According to r²SCAN, EuEr2S4 [#62] has a total magnetic moment without the Er 4f contribution of 0.00 μB per formula unit.

At the r²SCAN level, Hf4AlAsN2 [#187] shows an atomic volume of 15.5 Å^3/atom.

At the r²SCAN level, NiAs-type nickel polonide shows a L* (CIELAB colour) of 84, a CIE 1976 a* coordinate of -1, a CIELAB b* of 20 and a C* value in CIELAB color space of 20.

At the r²SCAN level, SrAu2In2 [I4/mmm] shows a heat of formation of -0.62 eV/atom.

According to r²SCAN+rVV10, SmYNBr3 [#12] (remark: 4f levels left out) has a calculated minimum vertical gap between the valence and conduction bands of 2.62 eV.

At the r²SCAN+rVV10 shifted to the HSE06 gap level, InCmBr6 [#5] shows a principal refractive index at 589 nm (axis nearly normal to the ab plane) of 1.99, a 589 nm refractive index along an indicatrix axis inclined at 4° to a of 2.03 and a refractive index for 589 nm light polarised parallel to the b-axis of 2.03.

At the r²SCAN level, Th6TcPb2 [P-62m] shows a calculated E_gap of 0.00 eV.

According to r²SCAN, Pd4Ag3Al [#139] has a L* (CIELAB colour) of 82, a CIE 1976 a* coordinate of 0.00, a CIELAB b* of 4 and a C* value in CIELAB color space of 4.

According to r²SCAN, Sc2Ni6Ga [#12] has an electron occupation of the 3d subshell per scandium atom of 1.9, a normalized first moment of the occupied Sc 3d projected density of states about EF of -2.31 eV, an electron occupation of the 3d subshell per nickel atom of 8.9, a normalized first moment of the occupied Ni 3d projected density of states about EF of -1.96 eV, an electron occupation of the 4s subshell per gallium atom of 1.3 and a normalized first moment of the occupied Ga 4s projected density of states about EF of -7.60 eV.

At the r²SCAN+rVV10 level, Cs3IBr [#11] shows a Js of 0.011 T and a spin polarisation P(EF) of 32 %.

At the r²SCAN level, La2Ir3PtSi4 [#115] shows an average Bader charge of La of 1.61 e, an average Bader charge of Ir of -1.72 e, an average Bader charge of Pt of -1.16 e and an average Bader charge of Si of 0.77 e.

According to HSE, Ba2Sn3Sb6 [#62] has a calculated E_gap of 0.30 eV.

At the r²SCAN+rVV10 level, ReO3F (rhenium trioxide fluoride) [#13] shows a stiffness matrix element C46 of 8.9 GPa.

According to r²SCAN, Ca2Co3Rh2B4 [Fmmm] has a stiffness matrix element C11 of 350 GPa, a stiffness matrix element C12 of 77.4 GPa, a stiffness matrix element C13 of 89.2 GPa, a stiffness matrix element C22 of 250 GPa, a stiffness matrix element C23 of 117 GPa and a stiffness matrix element C33 of 366 GPa.

According to r²SCAN, FeCu4 [R-3m] has an iron 3d density of states at the Fermi energy per eV per iron atom of 0.90 and a copper 3d density of states at the Fermi energy per eV per copper atom of 0.11.

According to r²SCAN+rVV10, CsTlCeCl6 [P-31c] has an average Bader charge of Cs of 0.89 e, an average Bader charge of Tl of 0.79 e, an average Bader charge of Ce of 2.21 e and an average Bader charge of Cl of -0.65 e.

According to r²SCAN+rVV10, La4Rh2I [#166] has an imaginary part of the interband dielectric function at 3 eV of 11 and an imaginary part of the interband dielectric function at 5 eV of 7.5.

At the r²SCAN level, Gd2Fe3Si5 [#128] shows an electron occupation of the 5d subshell per gadolinium atom of 2.5, a normalized first moment of the occupied Gd 5d projected density of states about EF of -3.10 eV, an electron occupation of the 4f subshell per gadolinium atom of 7.1, a normalized first moment of the occupied Gd 4f projected density of states about EF of -4.83 eV, an electron occupation of the 3d subshell per iron atom of 7.1 and a normalized first moment of the occupied Fe 3d projected density of states about EF of -1.92 eV.

According to r²SCAN, Ir2Ge5 [#15] has a heat of formation of -0.15 eV/atom.

At the r²SCAN level, ordered YNiGe0.5Si0.5 [#187] (remark: metallic, and in good metals electrons carry most of the heat) shows a K/μ of 2.62, a longitudinal sound velocity of 5.17 km/s, a shear sound velocity of 2.60 km/s, an average speed of sound of 2.92 km/s, a ΘD of 329 K and a lower limit of lattice thermal conductivity of 0.83 W m-1 K-1.

According to r²SCAN, Ca2Cu4GaSi3 [#99] has a stiffness matrix element C11 of 173 GPa, a stiffness matrix element C12 of 35.1 GPa, a stiffness matrix element C13 of 69.2 GPa, a stiffness matrix element C33 of 160 GPa, a stiffness matrix element C44 of 53.0 GPa and a stiffness matrix element C66 of 39.5 GPa.

According to r²SCAN, Mg5Pt4Sn [#123] has a heat of formation of -0.75 eV/atom.

According to r²SCAN, Mn2CrSi [#225] has a heat of formation of -0.12 eV/atom.

According to r²SCAN+U+rVV10, Ca3Cu2O4Br2 [#139] has a first-neighbor distance r(Cu–O) of 1.92 Å, a first-neighbor distance r(Ca–O) of 2.45 Å and a first-neighbor distance r(Cu–Br) of 2.95 Å.

According to r²SCAN+rVV10, Cs2Te2 [Pbam] has an electron effective mass m* of 1.30 m_e.

According to r²SCAN, CaGaAl [#129] has an absorption cross section per unit volume of a small sphere in water from 400 to 700 nm of 9.9 μm²/μm³ and an absorption cross section per unit volume of a small sphere in water from 700 to 1350 nm of 4.0 μm²/μm³.

At the r²SCAN level, Ca6NiAg2 [#14] shows a Drude plasma energy ħΩ_p of 2.27 eV, an rms band velocity at the Fermi level of 3.41 ×10⁵ m/s, a resistivity–mean free path product (ρλ) of 35.3 ×10⁻¹⁶ Ω m², a lowest plasma frequency ωp of 1.95 eV, a largest intraband plasma frequency of 2.45 eV and a resistivity scaling figure of merit ρλ for the best axis of 31.4 ×10⁻¹⁶ Ω m².

According to r²SCAN+rVV10, BaAg2BiSb [#129] has a magnitude of CQ(Bi) of 624 MHz, a frequency of the uppermost Bi NQR line of 104 MHz, an EFG Vzz (Sb) of 4.49 ×10²¹ V/m², a Sb quadrupolar asymmetry parameter ηQ of 0.00, a magnitude of CQ(Sb) of 58.9 MHz and a frequency of the uppermost Sb NQR line of 17.7 MHz.

According to r²SCAN, SrIrO3 [R-3c] has an imaginary part of the interband dielectric function at 0.5 eV of 22, an imaginary part of the interband dielectric function at 0.75 eV of 5.3, an imaginary part of the interband dielectric function at 1 eV of 1.8, an imaginary part of the interband dielectric function at 1.25 eV of 1.0, an imaginary part of the interband dielectric function at 1.5 eV of 3.3 and an imaginary part of the interband dielectric function at 2 eV of 8.6.

According to r²SCAN+rVV10, Tl2USnSe4 [#10] has an opposite-spin valence band edge below the VBM of 0.09 eV and an opposite-spin conduction band edge above the CBM of 0.52 eV.

At the r²SCAN+rVV10 level, Sr4YTe5 [#87] shows a hyperbolic window width of 0.00 eV and an interband ε2 averaged over 800–2500 nm of 1.1.

According to r²SCAN+rVV10, KAuI2 (potassium diiodoaurate) [#166] has an electron occupation of the 3p subshell per potassium atom of 6.0, a centroid of the occupied K 3p PDOS (E_VBM = 0) of -12.87 eV, an electron occupation of the 5d subshell per gold atom of 9.8, a centroid of the occupied Au 5d PDOS (E_VBM = 0) of -1.76 eV, an electron occupation of the 5p subshell per iodine atom of 5.5 and a centroid of the occupied I 5p PDOS (E_VBM = 0) of -1.42 eV.